First-principles data

Task: estimate the PBEsol on HSE06 geometries result for the Zr(Hf)–Y(Hf) complex in m-hafnium oxide (charge 0, spin 1/2, about C1 symmetry, nucleus: Y with 7 O at 2.16 to 2.37 Å, part of the defect, 2.37 Å from the atom with the most spin).
Answer: spin density integrated over the atom's Voronoi cell -0.004 electrons

Task: estimate the DD-PBE0 on HSE06 geometries result for substitutional vanadium on the Si site paired with substitutional F on the C site in 4H-silicon carbide (#186) (4H polytype, charge +1, spin 3/2, on the hexagonal site of C and the quasi-cubic site of Si, about C1 symmetry, nucleus: Si with 4 C at 1.85 to 1.89 Å, 3.16 Å from the atom with the most spin) (remark: this charge is never the stable one; a state with opposed spins is lower; the ground state is unsure).
Answer: spin density integrated over the atom's Voronoi cell 0.013 electrons